crystal, symmetry, functional, result
cubic Ni6In2C, "Fm-3m, no. 225", r2SCAN, average volume per atom 11.8 A^3/atom
monoclinic Li7VAs4, "C2/c, no. 15", r2SCAN, me* (DOS) 3.9 m₀; effective density of states in the conduction band at 300 K 1.9e+20 cm⁻³; energy of the next conduction band above the lowest one 0.00 eV; mh* 1.3 m₀; mh* (DOS) 2.8 m₀; effective DOS Nv (T = 300 K) 1.2e+20 cm⁻³
orthorhombic Mg2IrP, "Amm2, no. 38", r2SCAN, bulk elastic modulus 90 GPa
tetragonal Zr4ReZn3, "P4/mmm, no. 123", r2SCAN, σ_abs/V for a small spherical nanoparticle in water at λ = 400–700 nm 11 μm²/μm³; σ_abs/V for a small spherical nanoparticle in water at λ = 700–1350 nm 4.7 μm²/μm³